[r²SCAN+U and HSE06] FeSeO3F (space group P2_1/c, No. 14): static k value = 10
[DFT (r2SCAN)] alpha-Y2NCl3: one-dimensional rms displacement of Y atoms at 0 K = 0.039 angstrom, one-dimensional rms displacement of N atoms at 0 K = 0.055 angstrom, one-dimensional rms displacement of Cl atoms at 0 K = 0.060 angstrom
[HSE06 + SOC] SrGaAsO (space group P63mc), electrons: thermopower at 600 K for a doping level of 1e+18 cm⁻³ = -452 uV/K, thermopower at 600 K for a doping level of 1e+19 cm⁻³ = -265 uV/K, thermopower at 600 K for a doping level of 1e+20 cm⁻³ = -118 uV/K
[r²SCAN+rVV10 and PBEsol+U] NiGa2Se4 (space group P-3m1): max. polar LO freq. = 312 cm^-1